First-principles data

At the harmonic transition-state theory on RPBE//rev-vdW-DF2 level, the decomposition of adsorbed SiHI to adsorbed SiI and adsorbed H on the silicon-terminated (10-11) face of hexagonal MoSi2 (remark: no saddle was found on the path) shows a log10 of the backward rate constant in s⁻¹ (300 °C, per site at unit coverages) of 7.8.

According to harmonic transition-state theory on RPBE//rev-vdW-DF2, the reaction C2* → 2 C* on Ru(0001) precovered with 11.8 F per nm² (supercell area of 1.02 nm²) (remark: the barrier may be too high, as the path starts above the reactants' lowest state) has a log10 of the backward rate constant in s⁻¹ (300 °C, per site at unit coverages) of -3.0.